Computed values

crystal & system & theory & remark & energy change on moving La from the middle of the film to the given site (negative if favorable) [eV per La] \\
\hline
a free-standing (001) film of 6 cation layers cut from polar orthorhombic (Pca21) HfO2 & polar axis c, 1×2 cell, with 2 × (OH⁻ added on the positive face and H⁺ added on the negative face), doped with 2 La for Hf and 1 O vacancy per 52 Å² cell, dopants in the outermost cation layer at the polarization's positive face & one-shot HSE06 on r2SCAN+rVV10 orbitals and geometries & the same calculation in r2SCAN+rVV10 missed its lab check; the doped film is only metastable with the dopants in the middle & -0.892 \\